First-principles data

At the harmonic transition-state theory on r2SCAN+rVV10//rev-vdW-DF2 level, Ru–ring bond cleavage in Ru(cyclo[CH2CHCHCHCHCH])(CO)3* on Ru(10-11) to give adsorbed Ru(CO)3 and adsorbed cyclo[CH2CHCHCHCHCH] (remark: the same calculation in rev-vdW-DF2 missed its lab check on barriers; the barrier may be too low, as DFT didn't follow the whole path) shows a log10 k_fwd (s⁻¹) at 200 °C of 10.8, a log10 k_fwd (s⁻¹) at 300 °C of 11.3 and a log10 k_fwd (s⁻¹) at 400 °C of 11.6.